{"formula": "SiO2/Si(001) stack stretched biaxially by 1.5%", "case": "Si atom (bonded to 1 H at 1.60 Å and 3 Si at 2.35 to 2.36 Å; bonded to the added H; 8.5 Å into the Si from the other interface) at interstitial H (charge +1; 8.2 Å into the Si from the interface) in a stack", "xc": "HSE06 ΔSCF", "remark": "atoms' shifts narrowly missed their lab check; one small model of the interface; the frozen core made Si's shifts 12% too large in test molecules", "ΔEB(Si 2p) referenced to the mean EB inside the Si without the defect [eV]": 1.11}